DFT results

compound & symmetry & system & method & remark & result \\
\hline
hexagonal BN & - & N-on-B antisite (NB), total spin moment of 0 μB in the 0 charge state and 1 μB in the -1 charge state & HISS & a lower electronic state was found; the same atoms are lower as another defect; from an extrapolated curve; such values missed their lab check & E(q = -1, R$_{eq}$ of q = 0) − E(q = -1, R$_{eq}$ of q = -1) 2.81 eV \\
zinc-blende BP & F-43m & Sn on P's site & DD-RSH-CAM & unreliable, as a larger cell changes the relaxation energy greatly; this method missed its lab check on levels & lattice reorganization energy λ (e⁻ capture, initial q = 0) 0.14 eV \\
α-quartz SiO$_2$ & P3$_2$21 & Li interstitial defect next to a C dopant on an O site ($\mathrm{Li_{i}}$–$\mathrm{C_{O}}$), total spin moment of 0 μB in the +3 charge state and 1 μB in the +2 charge state & HSE06 & the same atoms are lower as another defect; one charge is never the lowest (negative U); the pair isn't bound at some charges; an unsure charge correction; such values missed their lab check & E(q = +3, R$_{eq}$ of q = +2) − E(q = +3, R$_{eq}$ of q = +3) 1.45 eV; S (q = +3, from the q = +2 geometry) 23; effective phonon energy ħΩ in charge state +3, along the +3/+2 configuration coordinate 56 meV; E(q = +2, R$_{eq}$ of q = +3) − E(q = +2, R$_{eq}$ of q = +2) 1.50 eV; S (q = +2, from the q = +3 geometry) 22; effective phonon energy ħΩ in charge state +2, along the +3/+2 configuration coordinate 61 meV \\
monoclinic HfO2 & P21/c & vacancy of O next to interstitial H, on the O site with 3 Hf neighbours at a mean 2.08 Å, net spin 0 μB at charge +3 and 1 μB at charge +2 & DD-r²SCAN & one charge is never the lowest (negative U); the pair isn't bound at some charges; such values missed their lab check & E(q = +3, R$_{eq}$ of q = +2) − E(q = +3, R$_{eq}$ of q = +3) 1.31 eV; S (q = +3, from the q = +2 geometry) 44; effective phonon energy ħΩ in charge state +3, along the +3/+2 configuration coordinate 25 meV; E(q = +2, R$_{eq}$ of q = +3) − E(q = +2, R$_{eq}$ of q = +2) 1.31 eV; S (q = +2, from the q = +3 geometry) 43; effective phonon energy ħΩ in charge state +2, along the +3/+2 configuration coordinate 26 meV \\
beta-Ga2O3 & C2/m & S on O's site next to a vacancy of O, on the O site with 3 Ga neighbours at a mean 1.91 Å and the O site with 3 Ga neighbours at a mean 1.87 Å, net spin 1 μB at charge +1 and 0 μB at charge 0, in a metastable form at charge +1 & HISS & one charge is never the lowest (negative U); such values missed their lab check & E(q = +1, R$_{eq}$ of q = 0) − E(q = +1, R$_{eq}$ of q = +1) 1.24 eV; S (q = +1, from the q = 0 geometry) 45; effective phonon energy ħΩ in charge state +1, along the +1/0 configuration coordinate 23 meV; E(q = 0, R$_{eq}$ of q = +1) − E(q = 0, R$_{eq}$ of q = 0) 1.44 eV; S (q = 0, from the q = +1 geometry) 42; effective phonon energy ħΩ in charge state 0, along the +1/0 configuration coordinate 30 meV \\
baddeleyite (ZrO$_2$) & - & N dopant on an O site (NO), O site surrounded by 3 Zr atoms averaging 2.09 Å away, m$_{tot}$(q = +2) = 1 μB, m$_{tot}$(q = +1) = 0 μB, q = +2 not in its ground-state configuration & DD-r²SCAN & one charge is never the lowest (negative U); such values missed their lab check & E(q = +2, R$_{eq}$ of q = +1) − E(q = +2, R$_{eq}$ of q = +2) 1.35 eV; S (q = +2, from the q = +1 geometry) 27; effective phonon energy ħΩ in charge state +2, along the +2/+1 configuration coordinate 45 meV; E(q = +1, R$_{eq}$ of q = +2) − E(q = +1, R$_{eq}$ of q = +1) 1.36 eV; S (q = +1, from the q = +2 geometry) 27; effective phonon energy ħΩ in charge state +1, along the +2/+1 configuration coordinate 46 meV \\
sinoite (Si$_2$N$_2$O) & - & O-on-N antisite (ON), total spin moment of 0 μB in the +1 charge state and 1 μB in the 0 charge state & DD-r²SCAN & one charge is never the lowest (negative U); from an extrapolated curve; such values missed their lab check & E(q = 0, R$_{eq}$ of q = +1) − E(q = 0, R$_{eq}$ of q = 0) 3.31 eV \\
luzonite Ga$_{0.75}$Al$_{0.25}$As & - & Ag dopant on an Al site (AgAl), alloy with ordered site occupancies & r²SCAN with HSE06 band edges & unreliable, as a larger cell changes the relaxation energy greatly & Franck-Condon shift d$_{FC}$ for capture of a hole by a center of charge -2 0.13 eV; ⟨ħω⟩ (h⁺ capture, initial q = -2) 16 meV \\